crystal; case; method; shortest bond length from Ge to the ligand's alcohol O [Å]; longest bond length from Ge to the ligand's alcohol O [Å]; shortest bond length from Ge to hydroxide [Å]; longest bond length from Ge to hydroxide [Å]
[Ge(C2H4O2)(OH)3]- in aqueous media; "trigonal bipyramidal, singlet, ligand bound by 2 alcohol O; ligand, in any protonation state: ethylene glycol"; B3LYP-D4/C-PCM with no outer waters; 1.850; 1.909; 1.826; 1.873